Al$_{0.3125}$Ga$_{0.6875}$As$_{0.75}$Sb$_{0.25}$/In$_{0.625}$Ga$_{0.375}$As heterojunction, strained to InP (001) by HSE06 + spin-orbit coupling -> conduction band step from Al$_{0.3125}$Ga$_{0.6875}$As$_{0.75}$Sb$_{0.25}$ to In$_{0.625}$Ga$_{0.375}$As -0.642 eV, valence band step from In$_{0.625}$Ga$_{0.375}$As to Al$_{0.3125}$Ga$_{0.6875}$As$_{0.75}$Sb$_{0.25}$ 0.128 eV, calculated bandgap of Al$_{0.3125}$Ga$_{0.6875}$As$_{0.75}$Sb$_{0.25}$ 1.049 eV, calculated bandgap of In$_{0.625}$Ga$_{0.375}$As 0.536 eV
Zn$_{0.25}$Cd$_{0.75}$Se/Zn$_{0.8125}$Mg$_{0.1875}$S$_{0.25}$Te$_{0.75}$ heterojunction, strained to InP (001) by HSE06 + spin-orbit coupling -> conduction band step from Zn$_{0.25}$Cd$_{0.75}$Se to Zn$_{0.8125}$Mg$_{0.1875}$S$_{0.25}$Te$_{0.75}$ 0.980 eV, valence band step from Zn$_{0.8125}$Mg$_{0.1875}$S$_{0.25}$Te$_{0.75}$ to Zn$_{0.25}$Cd$_{0.75}$Se -0.579 eV, calculated bandgap of Zn$_{0.25}$Cd$_{0.75}$Se 1.506 eV, calculated bandgap of Zn$_{0.8125}$Mg$_{0.1875}$S$_{0.25}$Te$_{0.75}$ 1.907 eV
In0.3125Al0.6875P/Si0.125Ge0.875 on Ge(110) by HSE06 + spin-orbit coupling (remark: this method failed a lab check: barrier for electrons) -> conduction band step from In$_{0.3125}$Al$_{0.6875}$P to Si$_{0.125}$Ge$_{0.875}$ -0.055 eV
GaAs/AlAs$_{0.9375}$Sb$_{0.0625}$ heterojunction, strained to GaAs (110) by HSE06 + spin-orbit coupling -> conduction band step from GaAs to AlAs$_{0.9375}$Sb$_{0.0625}$ 0.060 eV, valence band step from AlAs$_{0.9375}$Sb$_{0.0625}$ to GaAs 0.401 eV, calculated bandgap of GaAs 1.304 eV, calculated bandgap of AlAs$_{0.9375}$Sb$_{0.0625}$ 1.765 eV
K$_{0.5}$Na$_{0.5}$TaO$_{3}$/K$_{0.5}$Ag$_{0.5}$Ta$_{0.25}$Nb$_{0.75}$O$_{3}$ heterojunction, strained to K$_{0.5}$Na$_{0.5}$TaO$_{3}$ (001) by a dielectric-dependent hybrid + spin-orbit coupling (remark: this method failed a lab check: barrier for electrons) -> conduction band step from K$_{0.5}$Na$_{0.5}$TaO$_{3}$ to K$_{0.5}$Ag$_{0.5}$Ta$_{0.25}$Nb$_{0.75}$O$_{3}$ -0.680 eV
In$_{0.75}$Ga$_{0.25}$As$_{0.5625}$P$_{0.4375}$/InP heterojunction, strained to InP (001) by HSE06 + spin-orbit coupling -> conduction band step from In$_{0.75}$Ga$_{0.25}$As$_{0.5625}$P$_{0.4375}$ to InP 0.214 eV, valence band step from InP to In$_{0.75}$Ga$_{0.25}$As$_{0.5625}$P$_{0.4375}$ 0.277 eV, calculated bandgap of In$_{0.75}$Ga$_{0.25}$As$_{0.5625}$P$_{0.4375}$ 0.894 eV, calculated bandgap of InP 1.384 eV
Al0.6875Ga0.3125P/GaAs on GaAs(110) by HSE06 + spin-orbit coupling -> conduction band step from Al$_{0.6875}$Ga$_{0.3125}$P to GaAs 0.030 eV, valence band step from GaAs to Al$_{0.6875}$Ga$_{0.3125}$P -0.723 eV, calculated bandgap of Al$_{0.6875}$Ga$_{0.3125}$P 1.997 eV, calculated bandgap of GaAs 1.304 eV
AlSb/InAs$_{0.875}$Sb$_{0.125}$ heterojunction, strained to InAs (110) by HSE06 + spin-orbit coupling -> conduction band step from AlSb to InAs$_{0.875}$Sb$_{0.125}$ -1.291 eV, valence band step from InAs$_{0.875}$Sb$_{0.125}$ to AlSb 0.080 eV, calculated bandgap of AlSb 1.362 eV, calculated bandgap of InAs$_{0.875}$Sb$_{0.125}$ 0.151 eV